{"formula": "GaAs(110), with one OH on each top Ga and one H on each top As", "case": "etch step *Ga + *AsH2 + HCl(g) → *Ga-Cl + AsH3(g) (HCl turning AsH2 into AsH3; once the site has reacted with 1 HCl), 1.35 nm² cell", "xc": "HSE06-D3(BJ)//r2SCAN+rVV10", "remark": "not checked against measurements; a barrierless path may exist; a higher saddle may lie on the way; a lower path may exist; a surface atom is also pulled from its site; the saddle covers only a later part of the step; the surface is metastable, as it has a lower form", "ΔETS (relative to the separated reactants) [eV]": 0.24}
{"formula": "bare Mo(110) slab", "case": "reaction Ru(EtCp)2 → C14H17Ru* + H* (by C-H scission; Ru(EtCp)2 = bis(ethylcyclopentadienyl)ruthenium) at a full inhibitor layer of acetic acid (bound by AcOH → C2H3O* + O* + ½ H2; 3.9 per nm²), less one molecule per cell,, 1.54 nm² cell", "xc": "optB88-vdW//r2SCAN+rVV10", "remark": "not checked against measurements", "saddle-point energy relative to the isolated reactants [eV]": -0.18, "activation barrier relative to the adsorbed state [eV]": 1.19, "change in transition-state energy on inhibition, inhibited minus uninhibited, most favourable site on each surface [eV]": 2.31, "ΔEr for forming the adsorbed products from the non-interacting reactants [eV]": -0.40}
{"formula": "bare W(110) slab", "case": "reaction MoCl5 → MoCl4* + Cl* at a full inhibitor layer of 3-hexyne (bound by hexyne → C6H9* + ½ H2; 3.4 per nm²), 1.48 nm² cell", "xc": "rev-vdW-DF2//r2SCAN+rVV10", "remark": "not checked against measurements; the inhibitors move aside, over an unknown barrier; the top may be a constrained point on the way into the layer", "saddle-point energy relative to the isolated reactants [eV]": 0.53, "change in transition-state energy on inhibition, inhibited minus uninhibited, most favourable site on each surface [eV]": 6.67}
{"formula": "amorphous SiO2 with 4.1 OH per nm²", "case": "reaction O-H* + MoCl5 → O-MoCl4* + HCl at a full inhibitor layer of ethanol (bound by EtOH + OH* → C2H5O* + H2O; 3.4 per nm²), 1.45 nm² cell", "xc": "HSE06-D3(BJ)//r2SCAN+rVV10", "remark": "not checked against measurements; one patch of a glass that a learned potential made; the slab has a lower form", "saddle-point energy relative to the isolated reactants [eV]": 1.21, "activation barrier relative to the adsorbed state [eV]": 2.03, "change in transition-state energy on inhibition, inhibited minus uninhibited, most favourable site on each surface [eV]": 1.72}
{"formula": "a-Al2O3 slab with 7.2 surface OH per nm²", "case": "reaction O-H* + MoO2Cl2 → O-MoO2Cl* + HCl at a full inhibitor layer of isopropanol (bound by iPrOH + OH* → C3H7O* + H2O; 3.6 per nm²), less one molecule per cell,, 1.11 nm² cell", "xc": "r2SCAN+rVV10", "remark": "not checked against measurements; one patch of a glass that a learned potential made; the slab has a lower form", "saddle-point energy relative to the isolated reactants [eV]": -0.15, "activation barrier relative to the adsorbed state [eV]": 1.12, "ΔEr for forming the adsorbed products from the non-interacting reactants [eV]": -0.48, "reaction energy between isolated reactants and isolated products [eV]": -0.24}
{"formula": "porous organosilica glass (SiCOH) with Me/Si = 2/3 (simulation cell: Si27C18O45H54)", "case": "reaction Si-CH3 + H2 → Si-H + CH4 of one molecule with one Si-CH3 bond, at one 1.84 Å bond picked for a low transition state, with the attacked Si bonded to 3 O and 1 C, and the leaving C to 3 H and 1 Si at angles of 110°, 111° and 111° to the bond", "xc": "PBE0-D3(BJ) on r2SCAN+rVV10 geometries", "remark": "barely checked against measurements; the glass is a bond-switching model; other bonds change too; probably about 0.2 eV too low, to judge by coupled cluster on molecules", "transition state energy ETS (referenced to the free gas and pristine glass) [eV]": 2.93, "Ea (from the molecule's lowest state next to the bond) [eV]": 3.01}
{"formula": "amorphous Si3N4 with 4.3 NH2 and 4.3 NH per 100 Å² of surface", "case": "reaction RuO4 → RuO4* (in which the surface's Si-N bond parts) at a full inhibitor layer of hexafluoroacetylacetone (enol) (bound by Hhfac + NH2* → C5HO2F6* + NH3; 1.7 per nm²), less one molecule per cell,, 1.16 nm² cell", "xc": "optB88-vdW//r2SCAN+rVV10", "remark": "not checked against measurements; a structure isn't fully relaxed; from a constrained structure, not a true saddle; its edge-sharing tetrahedra may be unusually reactive; one patch of a glass that a learned potential made; the slab has a lower form", "saddle-point energy relative to the isolated reactants [eV]": 2.56, "activation barrier relative to the adsorbed state [eV]": 3.41, "change in transition-state energy on inhibition, inhibited minus uninhibited, most favourable site on each surface [eV]": 2.37}
{"formula": "bare Ru(0001) slab", "case": "reaction [C4H9S]* + HfCp(OMe)3 → OMe* + [C4H9S]Hf(C5H5)(OMe)2 (HfCp(OMe)3 = (cyclopentadienyl)trimethoxohafnium) at a full inhibitor layer of butanethiol (bound by BuSH → C4H9S* + ½ H2; 5.7 per nm²), less one molecule per cell,, 1.57 nm² cell", "xc": "optB88-vdW//r2SCAN+rVV10", "remark": "not checked against measurements; from a constrained structure, not a true saddle; the true top may be higher", "saddle-point energy relative to the isolated reactants [eV]": 2.47, "activation barrier relative to the adsorbed state [eV]": 3.40}
{"formula": "amorphous HfO2 with 6.7 OH per nm²", "case": "reaction O-H* + HfCl4 → O-HfCl3* + HCl at a full inhibitor layer of (dimethylamino)trimethylsilane (bound by SiMe3(NMe2) + H* → SiC3H9* + C2H7N; 2.5 per nm²), 1.19 nm² cell", "xc": "optB88-vdW//r2SCAN+rVV10", "remark": "not checked against measurements; one patch of a glass that a learned potential made", "saddle-point energy relative to the isolated reactants [eV]": -0.25, "activation barrier relative to the adsorbed state [eV]": 0.88, "change in transition-state energy on inhibition, inhibited minus uninhibited, most favourable site on each surface [eV]": 1.24, "ΔEr for forming the adsorbed products from the non-interacting reactants [eV]": -0.50, "reaction energy between isolated reactants and isolated products [eV]": -0.32}
{"formula": "a-TiO2 slab with 4.1 surface OH per nm²", "case": "reaction [C6H6N]* + MoCl5 → Cl* + [C6H6N]MoCl4 at a full inhibitor layer of aniline (bound by aniline + OH* → C6H6N* + H2O; 2.7 per nm²), 1.46 nm² cell", "xc": "r2SCAN+rVV10", "remark": "not checked against measurements; from a constrained structure, not a true saddle; one patch of a glass that a learned potential made; the products lie above the transition state", "saddle-point energy relative to the isolated reactants [eV]": -1.33}
{"formula": "clean stepped Si(001)-2×1 with rebonded SB steps", "case": "reaction GeH4(g) → GeH3* + H* (dissociative adsorption) at two neighbouring rebonded atoms at a step's foot (bare Si and bare Si), 4.73 nm² cell", "xc": "HSE06-D3(BJ)//r2SCAN+rVV10", "remark": "r2SCAN+rVV10 missed its lab check on barriers; the steps were kept buckled, though a level form with spins is lower in some methods", "energy of the transition state above the separated reactants [eV]": -0.38}
{"formula": "amorphous Si2N2O (1.7 NH2/nm², 3.4 OH/nm², 3.4 NH/nm²)", "case": "reaction O-H* + Hf(NMe2)4 → O-Hf(NMe2)3* + HNMe2 (with further changes of bonds; Hf(NMe2)4 = tetrakis(dimethylamido)hafnium), 1.18 nm² cell", "xc": "rev-vdW-DF2//r2SCAN+rVV10", "remark": "r2SCAN+rVV10 missed its lab check on barriers; its edge-sharing tetrahedra may be unusually reactive; one patch of a glass that a learned potential made; the slab has a lower form", "saddle-point energy relative to the isolated reactants [eV]": -1.14, "highest energy barrier from a minimum lying on the path itself [eV]": 0.18}
{"formula": "HfSiO4 (amorphous)", "case": "reaction Si-O + H2 → Si-H + H-O of one molecule with one Si-O bond, at one 1.6 Å bond picked for a low product, with the attacked Si bonded to 4 O, and the leaving O to 2 Si at an angle of 130° to the bond", "xc": "PBE0-D3(BJ) on r2SCAN+rVV10 geometries", "remark": "barely checked against measurements; a learned potential made the glass; probably about 0.2 eV too low, to judge by coupled cluster on molecules; the search is unsure in glasses with a metal; the attacked bond doesn't fully break", "transition state energy ETS (referenced to the free gas and pristine glass) [eV]": 1.55, "Ea (from the molecule's lowest state next to the bond) [eV]": 1.63}
{"formula": "bare Cu(111)", "case": "reaction [C4H10O3P]* + Ru(dmbd)(CO)3 → [C4H10O3P]Ru(dmbd)(CO)2* + CO (Ru(dmbd)(CO)3 = tricarbonyl(2,3-dimethylbutadiene)ruthenium) at a full inhibitor layer of butylphosphonic acid (bound by BuPO3H2 → PC4H10O3* + ½ H2; 5.4 per nm²), less one molecule per cell,, 1.48 nm² cell", "xc": "r2SCAN+rVV10", "remark": "not checked against measurements; from a constrained structure, not a true saddle; the reference layer relaxed to a lower form", "saddle-point energy relative to the isolated reactants [eV]": 2.97, "activation barrier relative to the adsorbed state [eV]": 3.47}
{"formula": "fluorosilicate glass (SiOF) with 7% F (modelled as Si36F8O68)", "case": "reaction Si-F + HCl → Si-Cl + HF of one molecule with one Si-F bond, at one 1.57 Å bond picked as typical, with the attacked Si bonded to 1 F and 3 O, and the leaving F to 1 Si", "xc": "r2SCAN on r2SCAN+rVV10 geometries", "remark": "barely checked against measurements; the glass is a bond-switching model; probably about 0.2 eV too low, to judge by coupled cluster on molecules", "transition state energy ETS (referenced to the free gas and pristine glass) [eV]": 1.81, "Ea (from the molecule's lowest state next to the bond) [eV]": 1.97}
{"formula": "bare Co(0001) slab", "case": "reaction CoCp2 → Co(C5H5)* + C5H5* (CoCp2 = bis(cyclopentadienyl)cobalt) at a full inhibitor layer of aniline (bound by aniline → C6H6N* + ½ H2; 2.0 per nm²), 1.47 nm² cell", "xc": "rev-vdW-DF2//r2SCAN+rVV10", "remark": "not checked against measurements; a surface atom is drawn up, over an unknown barrier; from a constrained structure, not a true saddle; the true top may be higher", "saddle-point energy relative to the isolated reactants [eV]": 2.24, "change in transition-state energy on inhibition, inhibited minus uninhibited, most favourable site on each surface [eV]": 3.10}